Simulation summary

* bare (110)-oriented tungsten surface, Si atom (in C8H21N2Si; bonded to 2 H and 2 N, and to 2 W of the surface) of reacted SiH2(NEt2)2 (split into C8H21N2Si (on W) and H (on W)), adsorbed at a surface density of 0.67 × 10¹⁴ per cm²: RPBE ΔSCF on r2SCAN+rVV10 geometries (remark: its lab check passed, but had no case like this; other products may be lower) core-level Si 2p3/2 binding energy (from the Fermi level, calibrated to one measured line) 100.68 eV
* bare (001) surface of monoclinic WO<sub>3</sub>, etch step SF4(g) → F (on 1 W) + SF3 (on 1 O) (SF4 breaking its S-F bond), simulation cell with a 1.08 nm² cross-section parallel to the surface: RPBE//r2SCAN+rVV10 (remark: not checked against measurements; a higher saddle may lie on the way) activation barrier (from the adsorbed state) 1.36 eV, transition-state energy (relative to the separated reactants) 1.52 eV, reverse barrier 0.74 eV, overall barrier (largest rise from any state to a later one) 1.52 eV
* HfZrO<sub>4</sub> (space group Pc, no. 7), tungsten–lanthanum complex (W<sub>Hf</sub>–La<sub>Zr</sub>), polar orthorhombic phase, Hf and Zr in alternate (001) planes, charge +1, atom: W with 7 O at 1.84 to 2.28 Å, part of the defect: PBEsol ΔSCF on r2SCAN geometries (remark: such values missed their lab check, which had only other elements) core-level W 4f binding-energy shift (relative to W on Hf's site at charge +2) -0.22 eV
* free-standing GeO<sub>2</sub>(101) thin film (rutile, P42/mnm, 6 cation layers), 2 by 1 cell, top and bottom faces each with 2 × (O removed, NH put in its place) per 46 Å² cell: one-shot HSE06 on r2SCAN+rVV10 orbitals and geometries (remark: not checked against measurements; sensitive to the arrangement of H; the k-mesh can miss a band edge) ionisation energy (mean of both faces) 7.61 eV, electron affinity (mean of both faces) 4.13 eV, computed band gap (counting any surface states) 3.5 eV
* w-AlN, sulfur–germanium complex (S<sub>N</sub>–Ge<sub>Al</sub>), charge -1, spin 1/2, about Cs symmetry, nucleus: Al with 4 N at 1.86 to 1.91 Å, 4.79 Å from the atom with the most spin, mean of 3 alike: HSE06 (remark: the isotropic part lacks core polarization) isotropic ²⁷Al hyperfine coupling a 13.8 MHz, axial ²⁷Al hyperfine coupling b (A∥ = a + 2b) 0.84 MHz
* intermediate formed when GeH4 oxidatively adds to RhCl(PF3) in the gas phase to afford RhH(GeH3)Cl(PF3), spin multiplicity 3, containing both old and new bonds: ωB97X-D3(BJ) entropy at 298 K and 1 bar relative to the separated reactants -133.9 J/(mol K), Rh-H distance (additional bond between the two reactants) 1.93 Å, Rh-H Mayer bond order (additional bond between the two reactants) 0.29, total Hirshfeld charge on the first reactant's atoms -0.16 e, net spin population on the first reactant's atoms 1.77
* one N atom on free-standing graphene with a Stone-Wales defect, at the deepest site: r2SCAN+rVV10 (remark: bonds of the sheet break open; new bonds form within the sheet) distance from the sheet's mid-plane 0.18 Å, Bader charge of N -1.28 e, magnetic moment in the PAW sphere of N 0.03 μB, shortest distance from the guest N to the sheet's C 1.39 Å, largest displacement of an atom of the sheet 2.25 Å, net spin moment 1 μB
* Si(001)–HfSiO<sub>4</sub> interface, O atom (bonded to 2 Si at 1.68 to 1.78 Å and 1 Hf at 2.50 Å; 1.8 Å from the defect's centre; 0.3 Å into the amorphous HfSiO4 from the interface) at a Si dangling bond (backed by two Si and one O) (charge -1; 0.3 Å into the Si from the interface) in a stack: PBEsol ΔSCF on HSE06 geometries (remark: atoms' shifts narrowly missed their lab check; one small model of the interface) core-level O 1s binding-energy shift (relative to the mean line inside the amorphous HfSiO4 without the defect) -0.59 eV, initial-state part of the O 1s shift (relative to the mean line inside the amorphous HfSiO4 without the defect) 0.30 eV, final-state (screening) part of the O 1s shift (relative to the mean line inside the amorphous HfSiO4 without the defect) -0.89 eV
* glassy Ga<sub>2</sub>O<sub>3</sub>, O atom (bonded to 3 Ga; 3.44 Å from the defect) at an O vacancy holding one H (charge -1; as H on metal; the missing O was bonded to 3 Ga; nearest metals Ga at 1.7 Å, Ga at 1.9 Å, Ga at 2.1 Å, Ga at 3.1 Å and Ga at 3.3 Å): r²SCAN (remark: such values missed their lab check; a learned potential made the glass; metals trap two of the electrons; includes a lasting rearrangement of the glass) quadrupole coupling C_Q of ¹⁷O 5.73 MHz, field-gradient asymmetry η 0.17
* otherwise H-covered diamond(001)-2×1, reaction B(CH3)3(g) → B(CH3)2* + CH3* (dissociative adsorption) at the two atoms of one dimer (bare C and bare C), 1.01 nm² cell: transition-state theory on HSE06-D3(BJ)//r2SCAN+rVV10 (remark: r2SCAN+rVV10 missed its lab check on barriers) log10 of the rate of crossing the barrier in s⁻¹ (from the gas at 1 Torr, per free site, 700 °C) -2.7, log10 of the rate of crossing the barrier in s⁻¹ (from the gas at 1 Torr, per free site, 900 °C) -2.3, log10 of the rate of crossing the barrier in s⁻¹ (from the gas at 1 Torr, per free site, 1100 °C) -2.0, log10 of the rate constant of crossing the barrier in s⁻¹ (from the adsorbed state, 700 °C) 6.8, log10 of the rate constant of crossing the barrier in s⁻¹ (from the adsorbed state, 900 °C) 7.3
* rutile TiO<sub>2</sub> (space group P4<sub>2</sub>/mnm, no. 136), gold on the titanium site, total magnetization 1 μB (charge 0) and 0 μB (charge -1), defect in a metastable atomic configuration at charges 0 and -1: HSE06 (remark: one charge is never the lowest (negative U); depends on the cell's size; a lower state was found; such energies were too low in their lab check) vertical emission energy if radiative (electron capture at charge 0) 0.88 eV, vertical photoionization energy (electron release from charge -1) 3.04 eV
* amorphous In-Ga-Zn oxide (In:Ga:Zn = 1:4:1), Ga atom (bonded to 4 O; 3.64 Å from the defect) at interstitial H (charge +1; as a hydroxyl; nearest metals Ga at 2.4 Å, Zn at 2.5 Å, In at 2.6 Å, In at 2.8 Å and Zn at 3.4 Å): r²SCAN (remark: not checked against measurements; a learned potential made the glass; without the cell's charged background, about 0.2 eV higher per unit of positive charge; with the core hole its sign may differ) initial-state Ga 1s binding-energy shift (relative to its element's mean in the defect-free film) 0.51 eV, initial-state Ga 1s binding-energy shift (relative to the same atom without the defect) 0.11 eV
* bixbyite In<sub>2</sub>O<sub>3</sub>, magnesium on the indium site, 6-fold O-coordinated In site, mean distance 2.19 Å, total magnetic moment 1 μB for q = 0 and 0 μB for q = -1, metastable configuration for q = -1: r2SCAN + one-dimensional multiphonon theory with HSE06 coupling (remark: the same atoms are lower as another defect; the host also self-traps holes; from an extrapolated curve; near or past the s-wave limit, so it only shows fast capture; such values missed their lab check badly, and real capture can be far faster) direct multiphonon capture cross-section at 300 K (hole capture at charge -1) 6.8e-14 cm²
* the second intermediate in the aqueous cleavage of the W-N bond of WO2(OH)-NHWO2OH (a cluster model of the oxidised surface of a nitride of W) by HO2⁻ (keeping its O-O bond), 3 further explicit waters, etchant at 1 mol/L, a path on which the metal first binds the new group; at this point: with the bond whole and a new group other than water on the metal: B3LYP-D4/C-PCM W-N distance (bond to the leaving group) 2.161 Å
* MgZnO<sub>2</sub> (Pmc21) with Sb replacing 6.25% of the Zn atoms, i.e. 1.3×10²¹ Sb atoms per cm³, ordered alloy, periodic neutral dopants, undoped r2SCAN lattice parameters, site sym. m, w/o SOC: TASK on r2SCAN geometries (remark: not checked against measurements; another form is close in energy, and other methods may prefer it; dopant states pin the Fermi level, so the carrier count is an estimate) mean energy of the second-lowest Sb p level in the conduction band (above the valence band edge) 5.98 eV, bottom of the second-lowest Sb p level in the conduction band (above the valence band edge) 5.72 eV, top of the second-lowest Sb p level in the conduction band (above the valence band edge) 6.26 eV, filling of the second-lowest Sb p level in the conduction band 0.0 %, share on Sb of the second-lowest Sb p level in the conduction band 34 %
* Ce(C<sub>6</sub>H<sub>5</sub>O<sub>7</sub>)(OH)(H<sub>2</sub>O)<sub>4</sub>⁻ (aq), dodecahedral, doublet, ligand bound by 1 alcohol OH and 2 carboxyl O, protonated at coordinated alcohol O; ligand, in any protonation state: citrate: B3LYP-D4/C-PCM with 12 explicit outer waters mean bond length from Ce to the ligand's carboxyl O 2.516 Å, mean bond length from Ce to the ligand's alcohol OH 2.582 Å, mean bond length from Ce to hydroxide 2.368 Å, mean bond length from Ce to water 2.615 Å, number of hydrogen bonds donated to the outer waters 7, number of hydrogen bonds accepted from the outer waters 10